First-principles data

r²SCAN gives RhPd4ZnI (P4/mmm, #123) a net spin moment of 0.00 μ_B/atom.
r2SCAN+rVV10 predicts that a neutral Se vacancy in spinel MgSc2Se4 (Fd-3m, #227) (Se-rich) has a formation energy E_f of 4.14 eV.
r²SCAN predicts that Mg3SbN (Pm-3m) has a formation energy per atom of -0.76 eV per atom.
r2SCAN+rVV10 predicts that ordered In0.5Ga0.25Al0.25P (Pc, #7) has a bulk modulus B of 80 GPa.
r2SCAN+rVV10 gives NbMo3O11 (P2_1/c, #14) a net spin moment of 0.03 μ_B/atom.
r²SCAN gives LiZn2BS4 (Pmc2_1, #26) a calculated band gap of 3.69 eV.
PBEsol gives the (0001) surface plane of Y5Ge3C (P6_3/mcm, #193) (another cut) a surface formation energy of 1.24 J m⁻².
r²SCAN gives the (11-20) surface plane of FeAl3O6 (R3, #146) a surface formation energy of 1.96 J m⁻².
r²SCAN gives the (110) surface of VCoSn4 (P4/nbm) (remark: on the second side of (110), next to Co and V) a H2 dissociation barrier relative to the adsorbed molecule at the r2SCAN level of 0.09 eV, a DFT-r2SCAN transition-state energy for bond cleavage in H2 of -0.13 eV and a DFT-r2SCAN energy of side-by-side H2 dissociation products of -0.31 eV.
r2SCAN+U+rVV10 gives Cu4O3(O2) (C2, #5) a shear modulus G of 43 GPa and a Young modulus of 115 GPa.
r²SCAN gives the (10-14) surface plane of BeMoN2 (R3m, #160) (remark: may be polar) a surface formation energy of 2.66 J m⁻².
r²SCAN predicts that ZnSc2Se4 (P6_3mc, #186) has a bulk modulus B of 66 GPa.
r2SCAN+rVV10 predicts that ordered ScTe0.5Se0.5 (R3m, #160) has a shear modulus G of 49 GPa and a Young modulus of 122 GPa.
r²SCAN gives Pt3Cd7 (R3, #146) a net spin moment of 0.00 μ_B/atom.
r²SCAN predicts that defect chalcopyrite ZnGa2S4 has a total (electronic + ionic) dielectric constant of 8.6.
r²SCAN predicts that FeCo2Si3 (Pnma, #62) has a net spin moment of 0.00 μ_B/atom.
r²SCAN predicts that Ti2Ni2Pt (I4/mmm, #139) has a V/N of 13.6 Å³ per atom.
r²SCAN predicts that a H interstitial defect in Ba3Pd8Hg (R3m, #160) has a single-atom hydrogen binding energy in the host of 0.45 eV, a ΔV_rel(H_i) of 6.9 Å^3 and a change in total cell magnetisation on addition of one hydrogen atom of 0.00 μ_B.
the study of adsorption in HSE06+D4 (starting from r2SCAN's structures) gives the (100) surface plane of Ni12Zn4N3 (Im-3m, #229) an O adsorption energy (HSE06+D4) of -0.19 eV.
r2SCAN+rVV10 gives the (112) surface plane of NiSn3As4 (I-42m, #121) (no spin) a surface formation energy of 0.65 J m⁻².
r²SCAN predicts that Nb4VS4 (C2/m, #12) has a net spin moment of 0.00 μ_B/atom.
r²SCAN predicts that TlAg2Zn2(AsO4)3 (I4_1/acd, #142) has a shear modulus G of 36 GPa and a Young modulus of 98 GPa.
HSE06 predicts that MgBe2(PO4)2 (R3, #146) has a net spin moment of 0.00 μ_B/atom.
r²SCAN predicts that PdAl2Se3 (Cc, #9) has a ρ_calc of 4.94 g cm⁻³, an energy relative to competing phases of 173 meV per atom and a cohesive energy (E_coh) of 3.86 eV per atom.